Crystal	Symmetry	System	Method	Remark	Result	observed
ordered Hf0.6Zr0.4S0.8Se1.2	-	substitutional Sb on the Hf site (Sb_Hf) (next to 6 Se) in a sheet, 1 out of 6	PBEsol	-	energy of substitution 3.92 eV	-
NaPrO2	I41/amd	-	HSE06	-	calculated E_g 1.87 eV	-
NbFeCo4	F-43m	neutral Co vacancy, 24-atom cell, from the pure elements	OFR2	doubtful: it includes the strain energy of another functional's geometry	formation enthalpy 1.26 eV	-
Hf3O	R-3c	-	PBEsol	-	cell volume per atom 16.7 Å³ per atom	-
Sn2ReWS6Se2	Cm	-	rev-vdW-DF2	-	density of states N(E) averaged over approximately E_F ± 0.4 eV 0.357 states/eV per atom; mixing enthalpy with respect to C2/m SnWS3Se and C2/m SnReS3Se -1.197 meV/atom	-
D03 Fe3Co	Fm-3m	-	PBEsol+DMFT	-	largest persistent d-electron local moment in the paramagnet 2.011 μ_B; maximum instantaneous local moment of a d shell 2.447 μ_B	-
Li3BiO4	Fmmm	-	HSE06	-	strong-absorption edge at α = 10 × 10⁴ cm⁻¹ 3.117 eV; reflectance at 589 nm 14.46 %; index of refraction n for 589 nm light 2.227; 589 nm extinction coefficient 0.000; index of refraction n for 193 nm light 1.920; 193 nm extinction coefficient 0.883	-
ordered Sr0.5Ca0.5Mg0.25Zn0.75	Fmmm	-	PBEsol	-	enthalpy of formation -0.12 eV/atom	-
KAuSe	Cmcm	(010) surface plane, 4.1 Å slab	HSE06	-	average nearest-neighbor distance ⟨d_NN⟩ 2.717 Å; slab thickness between the outermost nuclei 3.328 Å; minimum nearest-neighbour distance 2.431 Å	-
TaO2F	Imma	-	HSE06	-	cell parameter a 5.613 Å; b-axis length 7.652 Å; length of lattice vector c 5.643 Å; crystal density 6.357 g/cm3; average nearest-neighbor distance ⟨d_NN⟩ 1.946 Å; mean Ta–neighbor distance (6 nearest neighbors) 1.969 Å	-
NbRu2RhAl2	P4mm	(110) surface plane, 4.3 Å slab	r2SCAN	-	surface formation energy 2.27 J/m^2	-
Ti2AgAl3	P3m1	(11-20) surface plane, 4.4 Å slab	HSE12s	-	density of states N(E) averaged over approximately E_F ± 0.2 eV 0.622 states/eV per atom	-
YbCu4Cd	F-43m	neutral Cu-on-Cd antisite, 24-atom cell	rMS-RPBEl	-	density of states N(E) averaged over approximately E_F ± 0.4 eV 0.473 states/eV per atom	-
CsMnBr3 (cesium manganese bromide)	P6_3/mmc	(10-10) surface plane, 6.5 Å slab	PBEsol+SOC	not the ground state	total magnetic moment per atom 1.00 μ_B/atom	-
PtCu6	R-3	-	PET-OMat-S (machine-learned potential)	-	cell volume per atom 12.5 Å³ per atom	-
Nb (niobium)	Cccm	(001) surface plane, 21.6 Å slab	PET-OMat-S (machine-learned potential)	-	surface formation energy 1.81 J/m^2	Nb (Im-3m): mean surface energy 2.1 J/m² (high temperature, near melting point)
Si5C	Cm	substitutional Al on the Si site (Al_Si) (site 3 of 10), 1 out of 30	GFN1-xTB (tight binding)	-	density of states N(E) averaged over approximately E_F ± 0.4 eV 0.107 states/eV per atom	-
Hg2Be3Se3Te2	Cm	-	PET-OMat-S (machine-learned potential)	-	enthalpy of formation -0.37 eV/atom	-
CaAu2In	P63/mmc	Ga substituting for In, 1 in 8	r2SCAN	-	density of states N(E) averaged over approximately E_F ± 0.4 eV 0.369 states/eV per atom	-
SrGe2As2	R-3m	sheet, 1 layer	HSE06	-	ionization potential 4.65 eV	-
FeIr3Ag2Rh10	P4mm	intermediate pair	HSE06	doubtful	total magnetic moment per cell 9.103 μ_B	-
ZrSnS3Se	Pmn2_1	freestanding sheet, thickness 1 layer	HISS+SOC	doubtful	electron affinity χ 6.05 eV	-
LiO2Cl	P4_2/ncm	freestanding sheet, thickness 1 layer	HSE06+D3	-	electron affinity χ 0.73 eV	-
Ti3N	R-3c	neutral Ti vacancy (V_Ti), 32-atom simulation cell, Ti-rich chemical potentials	PBEsol	-	formation enthalpy 3.75 eV	-